{"compound": "Rh(111) surface under thermal ALD of Rh with RhCl₃, HI and H₂ supplied in turn", "system": "doses: 10 Pa for 2 s then 100 Pa for 10 s then 100 Pa for 10 s, with 5 s purges", "method": "a mean-field microkinetic model on optB88-vdW//rev-vdW-DF2 (worse than guessing on published processes)", "remark": "this model missed its lab check; unlimited, CVD-like growth from an endless supply of gas", "net Rh growth per cycle (300 °C) [atoms/nm²]": 5.1, "net Rh growth per cycle (400 °C) [atoms/nm²]": 56}
{"compound": "thermal RhSi ALD (first pulse: [RhCl(PF₃)₂]2, second pulse: SiH₂I₂, substrate: Si-terminated RhSi(011), prototype: MnP, axes: b < a < c)", "system": "doses: 10 Pa for 2 s then 100 Pa for 10 s, with 5 s purges", "method": "a mean-field microkinetic model on r2SCAN+rVV10//rev-vdW-DF2 (worse than guessing on published processes)", "remark": "this model missed its lab check; growth from the precursor alone may be false; some by-products' volatility is assumed; saturation is unsure, as dense layers rebuild the surface; no growth of RhSi; that may be false, as this functional puts deposition too far uphill; not yet steady", "net Rh growth per cycle (100 °C) [atoms/nm²]": 0.00, "net Si growth per cycle (100 °C) [atoms/nm²]": 0.00, "net Rh growth per cycle (200 °C) [atoms/nm²]": 0.00, "net Si growth per cycle (200 °C) [atoms/nm²]": 0.0063}